{"formula": "PbCl2-type cadmium(II) fluoride", "case": "+3% biaxial strain in the (010) plane", "xc": "PBEsol", "strain-induced change in total energy [meV per atom]": 9.143, "average in-plane stress (σxx + σyy)/2 (tensile > 0) [GPa]": 3.993}
{"formula": "Pb2SnSe3", "sg": "P-3m1", "xc": "r2SCAN", "volume per atom [Å³ per atom]": 28.8}
{"formula": "PtSn4S10", "sg": "P-3m1", "xc": "LDA", "electron effective mass m* [mₑ]": 0.45}
{"formula": "FeCoZn", "sg": "P63/mmc", "xc": "r2SCAN", "theoretical band gap [eV]": 0.00}
{"formula": "TaRh5", "sg": "Cmmm", "case": "+1% biaxial strain in the (010) plane", "xc": "PET-OMat-S (machine-learned potential)", "strain-induced change in total energy [meV per atom]": 3.179, "average in-plane stress (σxx + σyy)/2 (tensile > 0) [GPa]": 3.397}
{"formula": "HfMo3Se2Te6", "sg": "P3m1", "xc": "rev-vdW-DF2", "DOS near EF (about ±0.4 eV) [states/eV per atom]": 0.282}
{"formula": "Sb4N6S", "sg": "Pnnm", "xc": "r2SCAN", "polycrystalline transverse sound velocity [km s⁻¹]": 2.063, "Debye temperature from elastic constants [K]": 246.7}
{"formula": "fluorite-type silicon dioxide", "sg": "Fm-3m", "xc": "vdW-DF2", "ΔE (vs. C2/m phase) [meV per atom]": 1057}